DFT results

formula	space group	system	functional	remark	result
bare anatase TiO2(101) slab	-	ordered monolayer of the sulfonic acid C4H10O3S (R-SO3H → RSO3* + H*, R = butyl, H* on a surface anion), molecular coverage 5.17 nm⁻², 2 per periodic cell	rev-vdW-DF2	-	number of gauche bonds in the tails 0 per cell; mean number of bonds to the surface 1 per molecule; mean bond length from the molecule's O to the surface's Ti 1.97 Å
m-HfO2 (100) slab in vacuum (P21/c, 6 cation layers)	-	NH3 adsorbed on both faces, 1 per 27 Å² on each	r2SCAN on r2SCAN+rVV10 geometries	not checked against measurements	surface energy (mean of both faces, relative to the crystal and free NH3 at 0 K) 1.01 J/m2; energy relative to the bulk monoclinic (P21/c) phase and free NH3 at 0 K 287.2 meV per cation; energy change from the bare film (per NH3 taken up, negative if favorable) -1.613 eV
SiPh(OMe)3 adsorbed on Si(100)-(2×1), with one OH and one H on each dimer, and every OH on the same side of the row	-	0.42 intact molecules per nm²	r2SCAN+rVV10	-	shortest hydrogen bond (O-H···O, from the surface's H to the acceptor) 1.73 Å; largest change in C-O bond length on adsorption 0.019 Å; largest change in Si-O bond length on adsorption 0.013 Å
the reaction CH3CHNCH3* → CH3CNCH3* + H* on Al-terminated θ-CuAl2(001)	-	-	optB88-vdW//rev-vdW-DF2	not checked against measurements	reaction energy (each species adsorbed separately) 0.71 eV
CH3C(CH2)OH adsorbed on Co/Si-terminated CoSi2(110)	-	-	rev-vdW-DF2	this method missed its lab check on binding energies	harmonic free energy of adsorption at 10 Pa (200 °C) 0.12 eV; harmonic free energy of adsorption at 10 Pa (300 °C) 0.41 eV; harmonic free energy of adsorption at 10 Pa (400 °C) 0.69 eV
stepped Ru(10-15) with one Ru atom at a depth of 3.9 Å replaced by Cl	-	-	BEEF-vdW on rescaled rev-vdW-DF2 geometries	the same calculation in rev-vdW-DF2 missed its lab check on pure metals	substitution energy (Cl taken from gaseous HCl minus ½ H2, Ru returned to solid Ru) 4.40 eV
HfZrO4	Pc	Ga on Hf's site, net spin 1 μB at charge -2 and 0 μB at charge -3	DD-r2SCAN	one charge is never the lowest (negative U); the same atoms are lower as another defect	transition level above valence band (-2/-3) 5.68 eV; transition level below conduction band (-2/-3) 0.65 eV
SiOCH, modeled as methylated amorphous SiO2 with 2.8 Si-CH3 and 1.4 OH per nm²	-	reaction O-H* + Ru(chd)(CO)3 → O-Ru(CO)3(chd·H)* (Ru(chd)(CO)3 = tricarbonyl(1,3-cyclohexadiene)ruthenium) at a full inhibitor layer of acetic acid (bound by AcOH + OH* → C2H3O2* + H2O; 0.7 per nm²), simulation cell cross-section 1.45 nm²	HSE06-D3(BJ)//r2SCAN+rVV10	not checked against measurements; a higher saddle may lie on the way; an unconfirmed saddle; one patch of a glass that a learned potential made; the slab may have a lower form	transition-state energy (relative to the separated reactants) 2.30 eV; activation barrier (from the adsorbed state) 2.97 eV; shift of the transition-state energy by the inhibitor (inhibited less uninhibited surface, each at its best site) 1.72 eV
low-density a-InGaZnO4 (ρ = 4.75 g/cm³)	-	O atom (bonded to 3 In; 3.29 Å from the defect) at an O vacancy (charge 0; the missing O was bonded to 2 In, 1 Ga and 1 Zn; nearest metals Ga at 2.0 Å, Zn at 2.5 Å, In at 2.6 Å, In at 2.9 Å and Zn at 3.3 Å)	DFT (r2SCAN)	not checked against measurements; a learned potential made the glass; with the core hole its sign may differ	initial-state O 1s binding-energy shift (relative to its element's mean in the defect-free film) -0.53 eV; initial-state O 1s binding-energy shift (relative to the same atom without the defect) 0.03 eV
amorphous Al2O3 with 7.2 OH per nm²	-	reaction O-H* + MoCl5 → O-MoCl4* + HCl at a full inhibitor layer of 1-octanethiol (bound by OctSH + OH* → C8H17S* + H2O; 4.5 per nm²), 1.11 nm² cell, gas at 10 Pa	transition-state theory on HSE06-D3(BJ)//r2SCAN+rVV10	not checked against measurements; a higher saddle may lie on the way; from a constrained structure, not a true saddle; its electronic state is in doubt; one patch of a glass that a learned potential made; the slab has a lower form; with estimated vibrations	log10 of the rate constant of the reaction from the adsorbed state in s⁻¹ (400 °C) -6.4
(307)[010] symmetric tilt boundary of C11b-MoSi2	-	-	RPBE	not checked against measurements; the cut leaves faces that lie above the crystal's plain ones	work of separation 3.14 J/m²
Pca2₁ HfO2 with 3.12% Ca on cation sites, compensated by vacancies on 1.56% of O sites	-	polar-phase (111) in-plane lattice, ε∥ = -3%, this phase in its lowest-energy epitaxial orientation, single quasirandom Hf31CaO63 supercell	r2SCAN+rVV10	-	volume per cation site 32.17 Å³; mean in-plane stress (positive if tensile) -13.1 GPa
(110) superlattice composed of the perovskites SrTiO3 and BaTiO3	-	period of 1 + 1 cation planes, relaxed to zero stress	DFT-LDA	not checked against measurements	energy relative to 0.5 perovskite SrTiO3 + 0.5 perovskite BaTiO3 26.9 meV per formula unit
GaAl7N8	Cm	Zn on Ga's site, an ordered alloy	r2SCAN with HSE06 band edges + a polaron self-interaction correction	the host's gap may be too narrow; this method missed its lab check	transition level above valence band (0/-1) 1.25 eV; transition level below conduction band (0/-1) 3.98 eV
Zr2Cu	C2/m	r2SCAN-relaxed structure, b < c < a	r2SCAN+SOC	-	product ρλ of resistivity and mean free path (constant mean free path, from the conductivity's mean over directions) 15.7 ×10⁻¹⁶ Ω m²
La3Pt2	R-3	geometry optimized at the r²SCAN level	hybrid DFT (HSE06)	-	mean Fermi velocity 2.87 ×10⁵ m/s